Simulation summary

formula & space group & method & remark & result \\
\hline
cubic CoAl(110) on rhombohedral KSmS2(10-14) & - & r2SCAN+rVV10 & this method failed a lab check: work of separation & interfacial work of separation 0.986 J/m2 \\
InSe(0001) [P6_3/mmc]/tetragonal CuInSe2(101) heterojunction & - & r2SCAN+rVV10 with HSE06 band edges & - & valence band offset ΔEv (positive if lower in CuInSe2) -0.0312 eV; conduction band offset ΔEc (positive if lower in CuInSe2) 0.349 eV \\
cubic Pd3Sn(100) on α-Tl(10-10) & - & r2SCAN+rVV10 & - & interfacial work of separation 2.46 J/m2; shortest nearest-neighbour distance across the interface 2.74 Å; contact potential difference (CPD) 1.40 eV \\
cubic RuAl(100) on cubic CsPbCl3(100), coincidence cell 3 & - & r2SCAN+rVV10 & this method failed a lab check: work of separation & interfacial work of separation 1.46 J/m2 \\
rhombohedral RbTbSe2(10-11) on hexagonal ZnO(10-10) & - & r2SCAN+rVV10 & - & interfacial work of separation 0.626 J/m2; shortest nearest-neighbour distance across the interface 2.35 Å; interface dipole -1.60 eV \\
tetragonal Si3Ge(110) [diamond structure (100)]/orthorhombic perovskite BaTiO3(100) heterojunction, coincidence cell 2 & - & r2SCAN+rVV10 with HSE06 band edges & - & valence band offset ΔEv (positive if lower in BaTiO3) 2.79 eV; conduction band offset ΔEc (positive if lower in BaTiO3) 0.0987 eV \\
PtTe2 on HfS3 & - & r2SCAN+rVV10 with HSE06 band edges & unreliable, as it has next to no gap; this method failed a lab check: barrier for holes & valence band offset ΔEv (positive if lower in PtTe2) -1.88 eV \\
Pnma LaBO3(101) on P63mc ZnO(10-10) & - & r2SCAN+rVV10 with HSE06 band edges & - & valence band offset ΔEv (positive if lower in ZnO) -0.482 eV; conduction band offset ΔEc (positive if lower in ZnO) 3.73 eV \\
face-centered cubic Pt(111) on hexagonal NiAs(10-10), coincidence cell 2 & - & r2SCAN+rVV10 & - & interfacial work of separation 2.81 J/m2; shortest nearest-neighbour distance across the interface 2.33 Å; contact potential difference (CPD) 0.770 eV \\
cubic Si(111) on triclinic Bi4O7(010) & - & r2SCAN+rVV10 & - & interfacial work of separation 2.30 J/m2; shortest nearest-neighbour distance across the interface 1.63 Å; interface dipole 1.00 eV \\
Fm-3m TiC(100) on Fm-3m LaP(100) & - & r2SCAN+rVV10 & - & shortest nearest-neighbour distance across the interface 1.86 Å; interface dipole 1.25 eV \\
Sc10Pb4N3 & I4/mmm & r2SCAN+rVV10 & - & adhesion energy per unit area on MgO(001) at the r²SCAN+rVV10 level 0.81 J/m2 \\